SG4 run on Ge2SeS3 (Pmc21) finished: refractive index at a wavelength of 193 nm = 1.258, optical constant k at λ = 193 nm = 2.155
HSE06 run on Ca₄Zn₂N₂BiSb (P4/mmm, #123) (remark: doubtful: it includes the strain energy of another functional's geometry) finished: formation energy per atom = -0.74 eV/atom
mTASK run on MgMnMo2O8 (P2) finished: magnetic moment = 0.42 μB/atom
PET-OMat-S (machine-learned potential) run on Sc₄AgNi₂Li (R3̄m, #166) finished: frequency of the lowest Γ-point optical mode (negative values denote imaginary frequencies) = 71.82 cm⁻¹
PBEsol run on AgInPb₅ (P4/mmm, #123) finished: frequency of the lowest Γ-point optical mode (negative values denote imaginary frequencies) = 29.73 cm⁻¹
TM run on TiCu₃Al₈ (C222, #21) finished: DOS near E_F (about ±0.4 eV) = 0.405 states/eV per atom
r²SCAN run on CuNiO₂ (Pmmm, #47), uniaxial strain ε = +0.5% along [010] finished: DOS near E_F (about ±0.4 eV) = 0.495 states/eV per atom, total energy per atom referenced to zero strain = 0.144 meV/atom, longitudinal stress in uniaxial tension (+) or compression (−) = 1.002 GPa
PBEsol run on SnGeTe4 (P-42c) finished: formation energy per atom = 0.00 eV/atom